Simulation summary

| compound | system | method | remark | quadrupole coupling C_Q of ¹⁷O [MHz] | field-gradient asymmetry η |
|---|---|---|---|---|---|
| amorphous InGaZnO4 | O atom (bonded to 1 In and 3 Zn; 3.53 Å from the defect) at an O vacancy holding one H (charge -1; as H on metal; the missing O was bonded to 3 In and 1 Zn; nearest metals Zn at 1.6 Å, In at 2.0 Å, In at 2.3 Å, In at 2.5 Å and Ga at 3.6 Å) | DFT (r2SCAN) | such values missed their lab check; a learned potential made the glass; metals trap two of the electrons, and in HSE06 such forms are almost never as stable as charge +1 | 3.11 | 0.61 |